crystal & symmetry & case & method & near-Fermi-level density of states (DOS, window half-width ≈ 0.4 eV) [states/eV per atom] \\
\hline
RuRhPt$_2$Al$_4$ & P4mm, No. 99 & - & TM & 0.285 \\
Cu3AsS4 & P-43m & Au substituting for As, 1 in 4 & WC & 0.520 \\